Calculated properties

Within r2SCAN+U, KPbPu2Cl8 (space group P2/m) is found to have a formation energy of -2.11 eV/atom.
Within r²SCAN, Sr3Ag4Ge4 (space group Immm) is found to have a formation energy of -0.42 eV/atom.
Within r2SCAN+rVV10, NaBaPS4 (space group P2_1/m) is found to have a formation energy of -1.31 eV/atom.
barium metaantimonate (BaSb2O6) (space group Fddd) was studied in r²SCAN, where its formation energy equals -2.02 eV/atom.
Within r2SCAN+U, RbMgTiF6 (space group Imma) is found to have a formation energy of -3.63 eV/atom.
Rb2GeTeSeS (space group C2/m) was studied in r2SCAN+rVV10, where its formation energy equals -0.97 eV/atom.
C8H16Cl2O2Pt (space group C2/c) was studied in r2SCAN+rVV10, where its formation energy equals -0.28 eV/atom.
C24H12B2N4S4 (space group P-1) was studied in r2SCAN+rVV10, where its formation energy equals 0.12 eV/atom.
Within r2SCAN+rVV10, SrSbS2F (space group P4/nmm) is found to have a formation energy of -1.96 eV/atom.
Within r²SCAN, BaCaZn2Ge2 (space group P-3m1) is found to have a formation energy of -0.61 eV/atom.
CsKAuF6 (space group Cm) was studied in r²SCAN, where its formation energy equals -2.05 eV/atom.
Na2CdPdCl6 (space group P1) was studied in r2SCAN+rVV10, where its formation energy equals -1.44 eV/atom.